Compound, Symmetry, System, experiment, Method, Formation energy per atom [eV/atom]
Sb(N3)3, P-1, -, -, r²SCAN+rVV10, 0.56
HfTe, No. 164, non-spin-polarized, -, r²SCAN+rVV10, -0.33
Be3SiPS2Br3, I212121, -, -, r²SCAN+rVV10, -0.93
KAl₆O₂N₅, No. 115, -, -, r²SCAN+rVV10, -1.95
CdScTeS, No. 139, -, -, DFT-r2SCAN, -1.05
Na2GaAlTe4, I-42m, -, -, r²SCAN+rVV10, -0.76
In₂Ta₄O₁₁, No. 167, -, -, DFT-HSE06, -2.52
BiAlO₄, No. 65, -, -, r²SCAN+rVV10, -1.91
MnInCrS₄, No. 74, -, -, DFT-r2SCAN, -0.98
CsBa₂La₄Al₃Ti₂Ta₂O₂₂, No. 14, -, -, DFT-r2SCAN, -3.41
Cd31Te32, P-43m, no spin, -, DFT-r2SCAN, -0.53
OsTeSe, P213, -, -, r²SCAN+rVV10, -0.20
GeBr₂, No. 43, -, -, r²SCAN+rVV10, -0.54
Ti3Ge2N6, R-3m, -, -, DFT-r2SCAN, -1.11
PdHfS₂, No. 156, -, -, DFT-r2SCAN, -1.21
BeNiAl₄O₈, No. 166, -, -, r²SCAN+U, -3.03
BaAsO₃, No. 14, -, -, DFT-r2SCAN, -2.15
K₂W₇N₁₂, No. 162, -, -, DFT-r2SCAN, -0.47
YScAl, Pnma, -, -, DFT-r2SCAN, -0.34
CaC₂O₄, No. 53, -, "CaC2O4 (phase not stated): formation enthalpy = -1360.6 kJ/mol (single crystal, 298 K)", DFT-r2SCAN, -1.96
BiScS3, Pnma, -, -, r²SCAN+rVV10, -1.32
MgIr₅PtZnGa₄, No. 44, -, -, DFT-r2SCAN, -0.51
Ba₅Ti₃O₁₀(O₂), No. 129, -, -, r²SCAN+rVV10, -3.22
Y2MoO6, C2/c, -, -, DFT-r2SCAN, -3.21